First-principles data

Within DFT-r2SCAN, trigonal Al<sub>4</sub>C<sub>3</sub> (P-3m1) is found to have a density ρ of 2.98 g cm⁻³, an E<sub>hull</sub> (compound itself excluded from the hull) of 18 meV/atom and a cohesive energy of 5.53 eV atom⁻¹. When Al4C3 (hexagonal, R-3m) is measured, the density is 2.95 g/cm³ (298 K). Within DFT-r2SCAN, Ca2Mg6SnN6 (R-3) is found to have a density ρ of 3.53 g cm⁻³ and a cohesive energy of 3.80 eV atom⁻¹.